1. triclinic ordered KSbS$_{0.5}$TeSe$_{0.5}$ (P1): PET-OMat-S (machine-learned potential) average volume per atom 38.2 Å^3/atom
2. Zr2TiAu (P4/mmm): GGA-PBEsol E$_f$ -0.30 eV atom⁻¹
3. rhombohedral Ca$_2$Pt$_3$Zn (R$\bar{3}$m), neutral Zn vacancy, 24-atom cell: LDA electronic density of states near the Fermi level (within about 0.4 eV) 0.425 states/eV per atom
4. orthorhombic BiGaO$_3$ (Pnma), (100) face, 8.4 Å film: HSE calculated minimum direct energy gap 3.499 eV
5. tetragonal ordered Rb$_{0.5}$K$_{0.5}$CaSb (P4mm): r²SCAN conduction-band effective mass 0.69 m₀
6. stannite Cu2CdSnSe4 (I-42m), Pb substituting for Cu, 1 in 8: GGA-PBEsol ΔE$_{sub}$ 0.92 eV
7. monoclinic Au$_7$LaZn$_5$ (C2), neutral Au vacancy (next to 6 Au, 2 La and 4 Zn), 26-atom cell: HSE electronic density of states near the Fermi level (within about 0.4 eV) 0.318 states/eV per atom
8. rhombohedral Ba$_3$Mo$_2$O$_9$ (R$\bar{3}$c): HSE calculated energy gap 4.34 eV